First-principles data

a-Cu₄₃W₅₇ by DFT (r2SCAN) (remark: a learned potential made the glass) => gravimetric density 15.239 g/cc, average coordination number Z 12.417, average bond length 2.737 angstrom, formation energy E_f 0.416 eV/atom
amorphous Al46Hf35Si19 oxide by DFT (r2SCAN) (remark: a learned potential made the glass) => static relative permittivity εr 10.390
non-crystalline As₂₇S₁₈Si₆Te₄₉ by r2SCAN+rVV10 (remark: a learned potential made the glass; this method failed its lab check; its conductivities tend to be low) => thermal conductivity (Allen-Feldman, 300 K) 0.134 W m-1 K-1, α(300 K) 0.108 mm²/s
non-crystalline In₀.₃₂Zn₀.₃Zr₀.₂₃Hf₀.₁₅O₁.₅₄ by r2SCAN+rVV10 (remark: a learned potential made the glass; this method failed its lab check; its conductivities tend to be low) => thermal conductivity (Allen-Feldman, 600 K) 0.971 W m-1 K-1
amorphous Si oxynitride with 15% N by r2SCAN+rVV10 (remark: a learned potential made the glass) => specific mass 2.41 g/cc
non-crystalline SiBAlOxNy (Si:B:Al = 78:12:10, O:N = 84:16) by r2SCAN+rVV10 (remark: a learned potential made the glass) => gravimetric density 2.381 g/cc, modulus of elasticity in tension 86.794 GPa, average coordination number of the cations 3.852, average bond length 1.633 angstrom, formation energy E_f -2.562 eV/atom
non-crystalline Si–B–C–H (35 at.% Si, 11 at.% B, 46 at.% C and 8 at.% H, 2.698 g/cc) by r2SCAN+rVV10 (remark: a learned potential made the glass; this method failed its lab check; its conductivities tend to be low) => thermal conductivity (Allen-Feldman, 100 K) 0.529 W m-1 K-1, thermal conductivity (Allen-Feldman, 150 K) 0.854 W m-1 K-1, thermal conductivity (Allen-Feldman, 200 K) 1.09 W m-1 K-1, thermal conductivity (Allen-Feldman, 250 K) 1.26 W m-1 K-1, thermal conductivity (Allen-Feldman, 400 K) 1.53 W m-1 K-1, thermal conductivity (Allen-Feldman, 500 K) 1.62 W m-1 K-1
non-crystalline Si₃₄Te₆₆ by r2SCAN+rVV10 (remark: a learned potential made the glass) => specific heat capacity in the harmonic approximation at 500 K 0.258 J/(g K), specific heat capacity in the harmonic approximation at 600 K 0.260 J/(g K)